PBEsol predicts that MgHgTe2 (Pmn21) has a B_0 of 39 GPa.